{"compound": "Mg-Ti co-doped h-BN-like GaN (25% Mg, 25% Ti of cation sites), constrained to be planar", "system": "stress-free, one quasi-random Ga24Mg12Ti12N48 cell", "method": "HSE06 on r2SCAN+rVV10 geometries", "remark": "not checked against measurements", "ΔE_v relative to wurtzite (anion alignment) [eV]": 0.30, "E_CBM − E_CBM(wurtzite), aligned at the anions [eV]": -0.30}
{"compound": "layered hexagonal ZnO alloyed with Be (33.3% of the cation sublattice), flat layers imposed", "system": "stress-free, one quasi-random Zn32Be16O48 cell", "method": "HSE06 on r2SCAN+rVV10 geometries", "remark": "not checked against measurements", "ΔE_v relative to wurtzite (anion alignment) [eV]": 0.02, "E_CBM − E_CBM(wurtzite), aligned at the anions [eV]": -0.04}
{"compound": "planar-constrained layered hexagonal phase of AlN with indium occupying entire c-axis columns at a cation fraction of 25%", "system": "stress-free, Al36In12N48 cell", "method": "HSE06 on r2SCAN+rVV10 geometries", "remark": "not checked against measurements", "ΔE_v relative to wurtzite (anion alignment) [eV]": 0.90, "E_CBM − E_CBM(wurtzite), aligned at the anions [eV]": 0.19}
{"compound": "ZB AlN containing 12.5% zinc and 12.5% zirconium (cation basis)", "system": "stress-free, one quasi-random Al36Zn6Zr6N48 cell", "method": "HSE06 on r2SCAN+rVV10 geometries", "remark": "not checked against measurements", "ΔE_v relative to wurtzite (anion alignment) [eV]": -0.30, "E_CBM − E_CBM(wurtzite), aligned at the anions [eV]": -0.11}
{"compound": "Mg-Ti co-doped h-BN-like AlN (8.33% Mg, 8.33% Ti of cation sites), constrained to be planar", "system": "stress-free, one quasi-random Al40Mg4Ti4N48 cell", "method": "HSE06 on r2SCAN+rVV10 geometries", "remark": "not checked against measurements", "ΔE_v relative to wurtzite (anion alignment) [eV]": 0.84, "E_CBM − E_CBM(wurtzite), aligned at the anions [eV]": 0.13}
{"compound": "Yb-substituted AlN in the rocksalt structure (Yb cation-site fraction 33.3%)", "system": "stress-free, one quasi-random Al32Yb16N48 cell", "method": "HSE06 on r2SCAN+rVV10 geometries", "remark": "not checked against measurements; 4f levels left out", "ΔE_v relative to wurtzite (anion alignment) [eV]": 0.97, "E_CBM − E_CBM(wurtzite), aligned at the anions [eV]": -0.54}
{"compound": "layered hexagonal Al₀.₆₇Sc₀.₃₃N alloyed with Lu (12.5% of the cation sublattice), flat layers imposed", "system": "stress-free, one quasi-random Al26Sc16Lu6N48 cell", "method": "HSE06 on r2SCAN+rVV10 geometries", "remark": "not checked against measurements", "ΔE_v relative to wurtzite (anion alignment) [eV]": 1.23, "E_CBM − E_CBM(wurtzite), aligned at the anions [eV]": -0.77}
{"compound": "layered hexagonal AlN alloyed with Cr (8.33% of the cation sublattice), flat layers imposed", "system": "stress-free, one quasi-random Al44Cr4N48 cell", "method": "HSE06 on r2SCAN+rVV10 geometries", "remark": "not checked against measurements", "ΔE_v relative to wurtzite (anion alignment) [eV]": -0.36, "E_CBM − E_CBM(wurtzite), aligned at the anions [eV]": -0.18}